DFT results

- O adsorbed on clean Al(100), coverage 25.1 nm⁻², 1.27 nm² cell: r²SCAN+rVV10 (remark: a rebuilt layer, which a real surface needn't reach) pre-modification mean Bader charge of surface Al that becomes bonded to 1 added O 0.01 e, final-state mean Bader charge of surface aluminum bonded to 1 added O 0.35 e, initial mean bond distance to back-bonded Al neighbours, intact bonds, for surface Al that takes up 1 added O 2.832 Å, average backbond length to Al after the modification for surface Al bound to 1 of the added O (intact backbonds only) 2.929 Å
- initially unpassivated NiAl(110) with hydrogen adsorbed to an areal density of 17.3 atoms/nm², 0.92 nm² cell: r²SCAN+rVV10 pre-modification mean Bader charge of surface Ni that becomes bonded to 3 added H -1.81 e, final-state mean Bader charge of surface nickel bonded to 3 added H -0.75 e, average initial length of the Ni–Al back bonds left unbroken by the modification, for surface Ni atoms that bond to 3 added H 2.448 Å, mean bond distance from surface Ni carrying 3 added H to its back-bonded Al neighbors, intact bonds, after modification 2.530 Å
- HCl/m-HfO₂(-111) at a coverage of 10.7 HCl per nm², starting from the clean surface, 1.31 nm² cell: r²SCAN+rVV10 (remark: a rebuilt layer, which a real surface needn't reach) pre-modification mean Bader charge, lifted surface O bonded to 3 added H -1.25 e, average Bader charge after modification on lifted surface O bonded to 3 added H -1.20 e
- rearranged surface-fluorinated rutile TiO₂(110) slab (terminal F_t and bridging F_br) with HF adsorbed at an areal density of 0.9 nm⁻², 1.15 nm² cell: r²SCAN+rVV10 (remark: sensitive to the slab's thickness) pre-modification mean Bader charge of surface O that becomes bonded to 1 added H -0.99 e, final-state mean Bader charge of surface oxygen bonded to 1 added H -1.21 e, average initial length of the O–Ti back bonds left unbroken by the modification, for surface O atoms that bond to 1 added H 1.808 Å, mean bond distance from surface O carrying 1 added H to its back-bonded Ti neighbors, intact bonds, after modification 1.992 Å